{"formula": "tungsten disilicide", "sg": "I4/mmm, no. 139", "case": "Ti_W center", "xc": "r²SCAN", "remark": "not checked against measurements", "relative formation energy of Ti (most stable site = 0) under extreme W-rich conditions, at which a native defect forms at no energy cost [eV]": 2.67, "relative formation energy of Ti (most stable site = 0) under extreme Si-rich conditions, at which a native defect forms at no energy cost [eV]": 0.00, "formation energy relative to the most stable Ti site, at the midpoint of the chemical potential range [eV]": 0.00}
{"formula": "zirconium disilicide", "sg": "Cmcm, no. 63", "case": "Ti_Si center, 4c Si position, closest atom Si at 2.60 Å", "xc": "GGA-PBEsol", "remark": "not checked against measurements; it's magnetic in only some functionals", "relative formation energy of Ti (most stable site = 0) under extreme Zr-rich conditions, at which a native defect forms at no energy cost [eV]": 0.76, "relative formation energy of Ti (most stable site = 0) under extreme Si-rich conditions, at which a native defect forms at no energy cost [eV]": 5.33, "formation energy relative to the most stable Ti site, at the midpoint of the chemical potential range [eV]": 2.59}
{"formula": "zirconium trialuminide", "sg": "I4/mmm, no. 139", "case": "Ti_Al center, Al 4e site, D0_23 structure", "xc": "GGA-PBEsol", "remark": "not checked against measurements", "relative formation energy of Ti (most stable site = 0) under extreme Al-rich conditions, at which a native defect forms at no energy cost [eV]": 2.78, "relative formation energy of Ti (most stable site = 0) under extreme Zr-rich conditions, at which a native defect forms at no energy cost [eV]": 0.00, "formation energy relative to the most stable Ti site, at the midpoint of the chemical potential range [eV]": 1.04}
{"formula": "rhodium aluminide", "sg": "Pm-3m, no. 221", "case": "Ti_Rh center", "xc": "r²SCAN", "remark": "not checked against measurements; it's magnetic in only some functionals", "relative formation energy of Ti (most stable site = 0) under extreme Rh-rich conditions, at which a native defect forms at no energy cost [eV]": 3.64, "relative formation energy of Ti (most stable site = 0) under extreme Al-rich conditions, at which a native defect forms at no energy cost [eV]": 0.37, "formation energy relative to the most stable Ti site, at the midpoint of the chemical potential range [eV]": 2.00}
{"formula": "CuAl", "sg": "C2/m", "case": "Ti on Cu's site, the 4i Cu site whose nearest neighbor is Al at 2.38 Å, cell with β = 125°", "xc": "r²SCAN", "remark": "not checked against measurements", "relative formation energy of Ti (most stable site = 0) under extreme Cu-rich conditions, at which a native defect forms at no energy cost [eV]": 0.90, "relative formation energy of Ti (most stable site = 0) under extreme Al-rich conditions, at which a native defect forms at no energy cost [eV]": 0.42, "formation energy relative to the most stable Ti site, at the midpoint of the chemical potential range [eV]": 0.45}
{"formula": "RuAl", "sg": "Pm-3m", "case": "Ti on Ru's site", "xc": "r²SCAN", "remark": "not checked against measurements", "relative formation energy of Ti (most stable site = 0) under extreme Ru-rich conditions, at which a native defect forms at no energy cost [eV]": 2.53, "relative formation energy of Ti (most stable site = 0) under extreme Al-rich conditions, at which a native defect forms at no energy cost [eV]": 0.63, "formation energy relative to the most stable Ti site, at the midpoint of the chemical potential range [eV]": 1.58}
{"formula": "vanadium disilicide", "sg": "P6222, no. 180", "case": "Ti_V center", "xc": "RPBE", "remark": "not checked against measurements", "relative formation energy of Ti (most stable site = 0) under extreme V-rich conditions, at which a native defect forms at no energy cost [eV]": 0.12, "relative formation energy of Ti (most stable site = 0) under extreme Si-rich conditions, at which a native defect forms at no energy cost [eV]": 0.00, "formation energy relative to the most stable Ti site, at the midpoint of the chemical potential range [eV]": 0.00}